Computed values

triclinic C<sub>14</sub>H<sub>14</sub>O<sub>3</sub>S (space group P-1, No. 2) was studied in r²SCAN+rVV10, where its m<sub>e</sub>* at 13° from [10−1] equals 17 m_0 and its effective mass m<sub>n</sub>* for electrons 17° away from the a axis equals 38 m_0. trigonal HoGdO<sub>2</sub>Se (space group P3m1, No. 156) was studied in DFT (r2SCAN), where its M<sub>tot</sub> (excl. Ho 4f) equals 0.00 μB per formula unit. tetragonal AlZnTi<sub>2</sub> (space group P4/mmm, No. 123) was studied in DFT (r2SCAN), where its occupation n_3d per Ti atom equals 3.1, its band center ε_3d − E<sub>F</sub> of occupied Ti states equals -1.63 eV, its occupation n_3d per Zn atom equals 9.9, its band center ε_3d − E<sub>F</sub> of occupied Zn states equals -7.32 eV, its occupation n_3p per Al atom equals 2.5 and its band center ε_3p − E<sub>F</sub> of occupied Al states equals -3.15 eV. Within DFT (r2SCAN), tetragonal Pt<sub>3</sub>NbCa<sub>2</sub>Ge<sub>4</sub> (space group P-4m2, No. 115) is found to have a density of states at the Fermi level with spin-orbit coupling of 0.39 per eV per atom. triclinic K<sub>2</sub>Mn(SeO<sub>4</sub>)<sub>2</sub>·2H<sub>2</sub>O (space group P-1, No. 2) was studied in r²SCAN+U, where its average Bader volume per K atom equals 19.7 Å^3, its average Bader volume per Mn atom equals 10.0 Å^3, its average Bader volume per H atom equals 1.8 Å^3, its average Bader volume per Se atom equals 8.4 Å^3 and its average Bader volume per O atom equals 17.1 Å^3. Within DFT (r2SCAN), orthorhombic AlZnMg<sub>2</sub> (space group Amm2, No. 38) is found to have a R(450 nm) of 82 %, a R(550 nm) of 83 %, a R(633 nm) of 80 % and a R(650 nm) of 79 %. Within r²SCAN+rVV10, monoclinic HoSmBr<sub>3</sub> (space group C2/m, No. 12) is found to have a conduction-band effective mass of 1.70 m_0. monoclinic WK<sub>3</sub>F<sub>7</sub> (space group Cm, No. 8) was studied in r²SCAN+U shifted to the HSE06 gap, where its RI (long-wavelength limit) equals 1.48, its electronic dielectric constant equals 2.19, its refractive index at 589 nm equals 1.49, its Δn(λ → ∞) equals 0.020, its birefringence (λ = 589 nm) equals 0.022 and its Abbe number (ν<sub>d</sub>) equals 66.